First-principles data

Crystal, Symmetry, System, Functional, Remark, Result
"breaking of the Ge-Si bond in a cluster model of SiGe, GeH₃-SiH₃, on reaction with HF₂⁻ in the aqueous phase", -, "microsolvated by 3 additional H2O, c(etchant) = 1 mol/L, direct path without an adduct", ωB97M-V/SMD//B3LYP-D4, this method missed its lab check, "Gibbs energy of the reactant complex relative to the separated reactants (25 °C) 27.0 kJ/mol; Gibbs energy of the transition state relative to the separated reactants (Ge-F forms, Ge-Si breaks and H transfer, 25 °C) 161.9 kJ/mol; Gibbs energy of the product complex relative to the separated reactants (25 °C) 10.1 kJ/mol"
"AlN(10-10), with one F on each top Al and one H on each top N, after adsorbing 4.3 HF per nm²", -, "removal of one surface atom as AlF3(g), 0.93 nm² cell", rev-vdW-DF2//r²SCAN+rVV10, "not checked against measurements; a rebuilt layer, which a real surface needn't reach; an upper bound", "removal energy (at the easiest site found, with any ligands taken from the surface) 2.31 eV"
amorphous In₂O₃ (a-In₂O₃), -, "O atom (bonded to 3 In; 3.59 Å from the defect) at an O vacancy holding two H (charge +2; as one H on metal and a hydroxyl; the missing O was bonded to 4 In; nearest metals In at 2.0 Å, In at 2.1 Å, In at 2.7 Å, In at 2.8 Å and In at 3.8 Å)", HSE06 on r²SCAN geometries, such values missed their lab check; a learned potential made the glass, quadrupole coupling C_Q of ¹⁷O 5.82 MHz
"hydroxylated monoclinic HfO2(-111), with 2.3 terminal OH and 2.3 bridging OH per nm²", -, "Cl atom (in C3H7Cl2Si; bonded to Si, and to Hf of the surface) of reacted Si(nPr)Cl3 (split into C3H7Cl2Si (on Hf and O) and Cl (on Hf)), coverage 0.76 per nm²", HSE06 ΔSCF on r²SCAN+rVV10 geometries, not checked against measurements; other products may be lower, core-level Cl 2p3/2 binding-energy shift (relative to Cl bonded to Si in gaseous Si(nPr)Cl3) -1.11 eV
"a-InGaZnO₄ (low density, 5.53 g/cc)", -, "In atom (bonded to 6 O at 2.13 to 2.38 Å), pristine, quenched model 7", HSE06 on r²SCAN geometries, "such values missed their lab check, which had only other elements; a learned potential made the glass", quadrupole coupling C_Q of ¹¹⁵In 160 MHz
gas-phase dissociative electron attachment e⁻ + SiMe2(OEt) → SiMe(OEt) + CH3⁻, -, -, PBE0-D3(BJ)//ωB97X-D3(BJ), not checked against measurements, thermochemical threshold energy at 0 K 2.40 eV
H-terminated Si₀.₅Ge₀.₅(100)-(2×1) (one H per dimer atom), -, "band of the skeletal bend at Mo bonded to Cl, two O and Si (mixed with the Mo-Cl stretch of Cl bonded to Mo; one mode per cell) at the reacting site after the step Si-H* + MoO2Cl2 → Si-MoO2Cl* + HCl, simulation cell of 1.2 nm²", rev-vdW-DF2, one random arrangement of the alloy; the product may have lower forms, harmonic wavenumber 309 cm-1
F on O's site in a stack of monoclinic HfO₂(010) between TiN(001) electrodes, -, "in monoclinic HfO₂, 9.9 Å from the outermost electrode layer at interface 1, site with 3 Hf nearest neighbours, areal density 9.4×10¹³ cm⁻²", LAK, one site in one model; not checked against measurements, formation energy at the electrode's Fermi level (against F2 molecules and O2 molecules) 1.03 eV
elementary step cyclo[CH₂CH₂CH₂CH₂CHCH]* → cyclo[CH₂CH₂CH₂CHCHCH]* + H* on the Ru(10-11) surface, -, -, harmonic transition-state theory on r²SCAN+rVV10//rev-vdW-DF2, the same calculation in rev-vdW-DF2 missed its lab check on barriers, "log10 of the forward rate constant in s⁻¹ (200 °C) 12.1; log10 of the forward rate constant in s⁻¹ (300 °C) 12.3; log10 of the forward rate constant in s⁻¹ (400 °C) 12.3; log10 of the backward rate constant in s⁻¹ (300 °C, per site at unit coverages) 5.5; log10 of the reaction probability per collision from the gas (300 °C) 0.0"
Gd impurity replacing Hf at the 180° DW on (100) in the polar o-phase (Pca2_1) of HfO₂, -, "tetragonal order parameter of equal sign on both sides, polar layers in registry, charge q = -1, defect at (0.5, 0, 0.5) referred to the nonpolar parent cell, 51 Å² of wall per defect, wall moves by O shifting within its tetrahedral cation cage", LDA on r²SCAN+rVV10 geometries, "not checked against measurements; the fixed cell favours places midway through a step; depends on the cell's width; uncorrected for its images' field, which can attract the wall", barrier for the wall to step through the defect (easier direction) 0.207 eV; barrier for the wall to step through the defect (harder direction) 0.208 eV; highest overall climb for the wall to pass the defect (easier direction) 0.369 eV; highest overall climb for the wall to pass the defect (harder direction) 0.372 eV
the gas-phase dissociative ionization e⁻ + SiH3OO → SiH3O⁺ (rearranged) + O + 2 e⁻, -, parent molecule: silylperoxyl radical, PBE0-D3(BJ)//ωB97X-D3(BJ), not checked against measurements, thermochemical threshold energy at 0 K 8.95 eV
tetragonal (P42/nmc) Hf0.5Zr0.5O2 with Ba on 3.12% of the cation sites and compensating vacancies on 1.56% of the O sites, -, "clamped to the polar phase's (001) plane at -2% biaxial strain, in its own lowest orientation, one quasi-random Zr16Hf15BaO63 cell", r²SCAN+rVV10, "the tetragonal cell is distorted, and is tetragonal only on average", density 8.265 g/cm³; effective polar phonon frequency 259 cm-1
low quartz (silicon dioxide), -, "(Hᵢ + v_Si) complex, charge -2, spin 1/2, about C1 symmetry, nucleus: O with 2 Si at 1.60 to 1.81 Å, part of the defect, 2.49 Å from the atom with the most spin", DD-PBE0 on HSE06 geometries, -, isotropic ¹⁷O hyperfine coupling a -18.5 MHz; axial ¹⁷O hyperfine coupling b (A∥ = a + 2b) -4.36 MHz; quadrupole coupling eQVzz/h of ¹⁷O -6.70 MHz; net spin on the atom (in its Voronoi cell) 0.022 electrons
Ge, Fd-3m, "Ga on Ge's site at the intrinsic stacking fault on (111), charge 0, with its carrier, as in a heavily doped crystal, relative to its site in the bulk", HSE06 on r²SCAN geometries (VASP), not checked against measurements; the cell has little or no gap, "site energy (0.4 Å from the fault's middle, in hexagonal stacking) -0.046 eV; site energy (2.9 Å from the fault's middle, in hexagonal stacking) -0.042 eV"
4H-SiC (P63mc) with a substitutional As concentration of 1.0×10²¹/cm³ (2.08% of Si lattice sites), -, "periodic array of neutral dopants, site beside 4 C (quasi-cubic), at the undoped r2SCAN lattice, site symmetry 3m", r2SCAN meta-GGA, "not checked against measurements; another form is close in energy, and other methods may prefer it", change from spin-orbit coupling in the Fermi level's depth in the band (undoped host with as many electrons in rigid bands) 0.000 eV
the gas-phase reaction PbF4 → PbF3 + F, -, -, CCSD(T)//PBE0-D3(BJ), -, bond dissociation enthalpy at 298 K 307.0 kJ/mol
the reaction Mo(Cp)* → Mo(cyclo[CCHCHCHCH])* + H* on Mo(321), -, -, optB88-vdW//rev-vdW-DF2, the same calculation in rev-vdW-DF2 missed its lab check, activation barrier from the adsorbed reactant 0.51 eV
bilayer of MoSSe (S-Mo-Se from the bottom) on WSe2 sliding from AbA BaB to AbA CbC stacking, -, "atomic planes listed from the bottom, A/B/C for anions, layers strained to share one in-plane unit cell", DFT-LDA, not checked against measurements, lattice constant 3.216 Å; change in the electrostatic potential step (vacuum above minus below) -18.7 mV; switchable 2D polarization (half the magnitude of the change in the vertical dipole per area) 0.083 pC/m; sliding barrier (out of AbA BaB stacking) 32.68 meV per unit cell; sliding barrier per area (out of AbA BaB stacking) 3.649 meV/Å²; sliding barrier (out of AbA CbC stacking) 4.61 meV per unit cell
"amorphous SiBCN (hydrogen content 8 at.%, cell composition Si₂₈B₂₄N₅₄C₈H₁₀)", -, "one H2O molecule, deepest energy well in a single cell, centered 2.12 Å from the closest atom of the undisturbed matrix, with a closest contact of 1.86 Å between O and Si", r²SCAN+rVV10, "not checked against measurements; the glass is a bond-switching model; for the intact gas, which may also react with the glass", "solution energy (from the free gas, negative if bound) -0.98 eV; zero-point correction to the solution energy 0.11 eV"
amorphous GaZnO_x (Ga/Zn = 1/2), -, "O atom (bonded to 1 Ga and 2 Zn; 1.59 Å from the defect) at an O vacancy holding two H (charge +2; as one H on metal and a hydroxyl; the missing O was bonded to 2 Ga and 1 Zn; nearest metals Ga at 1.8 Å, Ga at 1.9 Å, Zn at 2.3 Å, Zn at 2.7 Å and Zn at 3.6 Å)", LAK on r²SCAN geometries, such values missed their lab check; a learned potential made the glass, quadrupole coupling C_Q of ¹⁷O 3.24 MHz
"Pt(CH₃)₂(CO) + H₂ → PtH₂(CH₃)₂(CO) (gas phase, oxidative addition)", -, -, transition-state theory with Eckart tunneling on ωB97M-V//ωB97X-D3(BJ), "this method missed its lab check on rates; needs a change of spin, so may be far slower; may be far slower at low pressure; a path in another spin may be far faster; strong spin-orbit coupling is left out", "log10 of the rate constant in cm³ molecule⁻¹ s⁻¹ (100 °C, triplet path, high-pressure limit) -38.5; log10 of the rate constant in cm³ molecule⁻¹ s⁻¹ (200 °C, triplet path, high-pressure limit) -32.7; log10 of the rate constant in cm³ molecule⁻¹ s⁻¹ (300 °C, triplet path, high-pressure limit) -28.9; log10 of the rate constant in cm³ molecule⁻¹ s⁻¹ (400 °C, triplet path, high-pressure limit) -26.2"
gaseous MoOBr⁻, -, "triplet, anion of: bromooxomolybdenum", ωB97M-V//ωB97X-D3(BJ), a ground state's spin is unsure, electronic energy of the quintet relative to the triplet 0.07 eV
RuAl(110) (clean surface), -, "surface Ru atom (bonded to 6 Al and 4 Ru, and to Cl of the adsorbate; 0.1 Å above the adsorbate-free surface's top heavy atom; one of 3 alike) beside reacted GaCl3 (split into ClGa (on Ru) and 2 × Cl (on Al and Ru)), surface coverage 1.00 nm⁻²", PBEsol ΔSCF on r²SCAN+rVV10 geometries, "its lab check passed, but had no case like this; other products may be lower", core-level Ru 3d5/2 binding-energy shift (relative to the substrate's own line) -0.01 eV
"Ir(111), with a quarter layer of O in fcc hollows (2×2)", -, "surface Ir atom (bonded to O and 9 Ir, and to Zn of the adsorbate; 1.2 Å below the adsorbate-free surface's top heavy atom; one of 3 alike) beside reacted ZnMe2 (split into CH3Zn (on Ir) and CH3 (on Ir)), coverage 0.98 per nm²", RPBE ΔSCF on r²SCAN+rVV10 geometries, "its lab check passed, but had no case like this; other products may be lower", "core-level Ir 4f7/2 binding energy (from the Fermi level, calibrated to one measured line) 60.65 eV; core-level Ir 4f7/2 binding-energy shift (relative to the substrate's own line) -0.16 eV"
lone Se atom on a single substrate-free layer of pristine 2D h-BN, -, -, rev-vdW-DF2 on r²SCAN+rVV10 geometries, "r2SCAN+rVV10 missed the one such barrier measured; bonds of the sheet break open; the atom probably desorbs more easily than it passes; partly strain, at r2SCAN+rVV10's lattice constant", barrier to pass through the sheet from where it lands 7.41 eV
LaF3(0001), -, "reaction La* + 3 F* + CH3OH(g) → La vacancy + LaF2(OCH3)(g) + HF(g) at a top La atom (originally bonded to 9 F), 1.33 nm² cell", rev-vdW-DF2//r²SCAN+rVV10, r2SCAN+rVV10 missed its lab check on which materials etch, overall reaction energy per atom removed 5.92 eV
gas-phase reaction between SiCl₄ and SiCl₂ yielding the insertion product Si₂Cl₆, -, -, ωB97X-D3(BJ), -, "Si-Cl distance (broken bond, in the product) 3.54 Å; Si-Cl Mayer bond order (broken bond, in the product) 0.03; Si-Si distance (new bond in the product) 2.31 Å; Si-Si Mayer bond order (new bond in the product) 0.90; Si-Cl distance (new bond in the product) 2.03 Å; Si-Cl Mayer bond order (new bond in the product) 1.23"
gaseous Ni(CO)3(OH2), -, name: aquatricarbonylnickel, ωB97M-V without VV10//ωB97X-D3(BJ), -, dipole moment 3.61 D
gaseous Ru(acac)(CO)2, -, name: (acetylacetonato)dicarbonylruthenium, ωB97M-V//ωB97X-D3(BJ), not checked against measurements, vertical ionization energy 8.36 eV; adiabatic ionization energy 7.49 eV; vertical electron affinity 1.56 eV; adiabatic electron affinity 1.74 eV; anion vertical detachment energy 1.95 eV
isolated neutral Mg–Pt diatomic system, -, "lowest-energy state found, classical scattering from the repulsive branch, as a function of c.m. collision energy", scalar-relativistic Hartree-Fock, not checked against measurements, momentum-transfer cross section (at 100 eV) 3.84 Å²; momentum-transfer cross section (at 300 eV) 2.34 Å²; momentum-transfer cross section (at 1000 eV) 1.21 Å²; momentum-transfer cross section (at 3000 eV) 0.608 Å²
β-phase Si₃N₄(0001) with surface group densities of 6.0 nm⁻² (NH₂) and 6.0 nm⁻² (NH), -, "reaction N-H* + Ta(NMe2)5 → N-Ta(NMe2)4* + HNMe2 (first ligand exchange), surface supercell of 1.50 nm²", r²SCAN+rVV10, not checked against measurements; includes a rearrangement after desorption, desorption energy of the gaseous product -0.54 eV
elementary step Hf(NH₂)* → Hf(NH)* + H* at the Hf/N-terminated (100) surface of HfN, -, -, optB88-vdW//rev-vdW-DF2, "the same calculation in rev-vdW-DF2 missed its lab check; the program warned about an electronic state; the barrier may be too low, as DFT didn't follow the whole path", activation barrier from the adsorbed reactant 0.82 eV